Simulation summary

Q: What does r2SCAN give for beta-Ni2ThP2?
A: The net magnetization is 0.0 μB per atom.

Q: What does r2SCAN give for Co3FeY2Ce2Si4 (Cmm2) (remark: the magnetic order is undecided)?
A: The net magnetization is 0.0 μB per atom.